Calculated properties

formula & space group & case & functional & remark & result \\
\hline
Cs4AlVP4 & I222 & - & DFT (PBEsol) & doubtful: it includes the strain energy of another functional's geometry & E_f -0.52 eV/atom \\
Co4GeSi3 & P21 & - & WC & doubtful: it includes the strain energy of another functional's geometry & E_f -0.50 eV/atom \\
rock-salt AgCl & Fm-3m & +1.5% shear strain between [001] and [110] & DFT (PBEsol) & - & average nearest-neighbour interatomic distance 2.722 Å; shortest Ag–neighbor distance in the first coordination shell 2.722 Å; maximum distance from Ag to its first-shell neighbors 2.722 Å \\
CdHg4S5 & I-4m2 & - & rev-vdW-DF2 & - & frequency of the lowest Γ-point optical mode (negative values denote imaginary frequencies) 22.78 cm-1 \\